Ti$_{2}$VTeSe$_{4}$ in P-1 by r²SCAN+rVV10 (remark: the magnetic order is undecided) -> magnetization M 0.4 μ_B/atom
Fe$_{9}$O$_{14}$ in P2$_{1}$/c by r²SCAN+U -> maximum local magnetic moment 3.89 Bohr magnetons, saturation magnetization 0.00 T, magnetic energy difference ΔE = E$_{other}$ − E$_{FM}$ (lowest-energy other order) -218 meV per magnetic atom